First-principles data

| crystal | symmetry | system | functional | remark | result |
|---|---|---|---|---|---|
| the gas-phase dissociative ionization e⁻ + GeCpCl3 → GeCl3 + Cp⁺ + 2 e⁻ | - | - | PBE0-D3(BJ)//ωB97X-D3(BJ) | not checked against measurements | thermochemical threshold Eth(0 K) 10.72 eV |
| L12 Al3Sc | Pm-3m | Li on Al's site | PBEsol | not checked against measurements | V_rel 1.5 Å3; minimum dE_f/dε over defect orientations for biaxial tensile strain in the (001) plane -16 meV/%; largest (most positive or least negative) strain derivative of the formation energy among defect orientations, (001) biaxial tension -8 meV/%; strain derivative of the defect formation energy for uniaxial stress along [100] (tensile strain positive), minimum over defect orientations -10 meV/%; dE_f/dε for uniaxial stress ∥ [100] (ε > 0 in tension, max. over orientations) -3 meV/% |
| isolated Mo adatom on W(110) whose top layer contains Ti at a fraction of 1/4 | - | - | PBEsol | the same calculation in r2SCAN+rVV10 missed its lab check on metal adatoms; the added element's arrangement is assumed | Ead, free-atom reference (negative for exothermic adsorption) -6.226 eV |
| Si(100)-(2×1), with one H on each dimer atom | - | reaction Si-H* + TiBr4 → Si-Br* + TiHBr3, 1.18 nm² cell | r2SCAN+rVV10 | - | interatomic distance across the newly formed Si–Br bond in the relaxed product 2.25 Å |
| low-density a-InGaZnO₄ (ρ = 4.75 g/cm³) | - | Ga atom (bonded to 4 O at 1.77 to 1.89 Å), pristine structure from quench run 3 | HSE06 on r2SCAN geometries | such values missed their lab check; a learned potential made the glass | ⁷¹Ga quadrupolar coupling constant C_Q -23.5 MHz |
| the gas-phase dissociative electron attachment e⁻ + HfH2F2 → HfH2F⁻ + F | - | - | ωB97M-V//ωB97X-D3(BJ) | not checked against measurements | thermochemical threshold Eth(0 K) 6.64 eV |
| methylated silica glass (SiCOH) with three Si atoms per methyl group (simulation cell Si₃₀C₁₀O₅₅H₃₀) | - | one Kr atom, at the limiting aperture of a single model cell, centered 1.07 Å from the closest atom of the undeformed glass, with a nearest contact of 2.66 Å from diffusant Kr to network H | transition-state theory on r2SCAN+rVV10 | not checked against measurements; the glass is a bond-switching model; uncertain by an order of magnitude or more; a real film may be far more permeable | log10 of that cell's dilute-gas permeability in mol/(m s Pa) at 25 °C -22.7; log10 of that cell's dilute-gas permeability in mol/(m s Pa) at 200 °C -19.4; log10 of that cell's dilute-gas permeability in mol/(m s Pa) at 400 °C -17.8 |
| a regular Al-O bond near the interface of Al2O3 on Ge(001) | - | 0.9 Å into the amorphous Al2O3 from interface 1, the upper (001) face of Ge against Al2O3, total charge 0, reaction: Al-O + H2 → Al-H + H-O | r2SCAN + transition-state theory with a kT/h prefactor | one path at one site in one model; not checked against measurements | lg(kf/s⁻¹), ZPE-corrected, at 125 °C -16.8; lg(kf/s⁻¹), ZPE-corrected, at 400 °C -4.4 |
| gaseous TaCl5(CO) | - | - | PBE0-D3(BJ) | - | min. d(Ta-Cl) (central atom–ligand) 2.254 Å; upper end of the range of central Ta to ligand Cl distances 2.322 Å; distance from the central Ta to the ligand C atom 2.359 Å; partial charge on the central Ta from IAO population analysis 1.24 e; q_Bader(Ta), central atom 2.64 e |
| near-interface oxygen vacancy in a-Al₂O₃/a-SiO₂ | - | 4.1 Å into a-Al₂O₃ from interface 2, 3 Al neighbors, EF = E_VBM(a-Al₂O₃), O₂ molecule reference | HISS | one site in one model; not checked against measurements | formation energy of the defect with charge q = 0 6.68 eV |
| Lu,Ta-codoped polar orthorhombic Hf₀.₅Zr₀.₅O₂ (Pca2₁) with 12.5% Lu and 12.5% Ta on the cation sites | - | fully relaxed (zero stress), one Hf₁₂Zr₁₂Lu₄Ta₄O₆₄ SQS realization, single ferroelectric domain, Voigt axes 1 ∥ long lattice vector and 3 ∥ P counted from fluorite | LDA | not checked against measurements | elastic stiffness C44 89 GPa; elastic stiffness C55 94 GPa; elastic stiffness C66 134 GPa |
| MeCpH adsorbed on Rh(111) | - | MeCpH: 1-methylcyclopentadiene | detailed balance with unit sticking on optB88-vdW//rev-vdW-DF2 | the same calculation in rev-vdW-DF2 missed its lab check on binding energies | base-10 logarithm of the desorption rate constant in s⁻¹ at 200 °C -5.5; base-10 logarithm of the desorption rate constant in s⁻¹ at 300 °C -1.3; base-10 logarithm of the desorption rate constant in s⁻¹ at 400 °C 1.6 |
| precursor complex for gas-phase conversion of HfI₄ and HOSiH₂OSiH₂OH into Hf(OSiH₂OSiH₂OH)I₃ and HI | - | singlet; path: proton relay through the neighboring OH; second reactant: a molecular model of a pair of neighbouring silanols; surface modeled: silica | r2SCAN-D4//ωB97X-D3(BJ) | not checked against measurements | enthalpy relative to the separated reactants at 298 K -98.4 kJ/mol |
| breakup of the free negative ion TiCl₃(NH₃)⁻ into TiCl₂(NH₃)⁻ and Cl fragments | - | - | ωB97M-V//ωB97X-D3(BJ) | not checked against measurements; a ground state's spin is unsure; spin-contaminated | fragmentation energy at 0 K 5.53 eV |
| reaction MoO(acac)2(OH)* → MoO(acac)2* + OH* on Mo(321) | - | acac: acetylacetonate | rev-vdW-DF2 | this method missed its lab check | intrinsic activation energy of the surface step, from the adsorbed reactant 0.25 eV |
| 3-layer stack of InSe in AbbA BccB AbbA stacking | - | sites labeled bottom to top, uppercase for anions and lowercase for cations | rev-vdW-DF2 | not checked against measurements | valence band maximum with respect to the top-surface vacuum level -5.698 eV; conduction band minimum relative to the top vacuum level -4.984 eV |